Calculated properties

Task: estimate the rev-vdW-DF2 result for Pd2AgZn6 (P-62m).
Answer: DOS near EF (about ±0.2 eV) 0.289 states/eV per atom

Task: estimate the LDA result for AgCu3Al4 (Cmmm).
Answer: DOS near EF (about ±0.2 eV) 0.269 states/eV per atom

Task: estimate the MS2 result for Co2Al2Si (P-3m1, #164).
Answer: DOS near EF (about ±0.2 eV) 0.598 states/eV per atom

Task: estimate the PBEsol result for ZrCuGe (P-62m, #189).
Answer: DOS near EF (about ±0.2 eV) 0.567 states/eV per atom, G_VRH 77.25 GPa, VRH-averaged elastic modulus E 196.8 GPa, elastic stiffness constant C11 220.9 GPa, elastic stiffness constant C12 95.52 GPa and elastic stiffness constant C13 111.3 GPa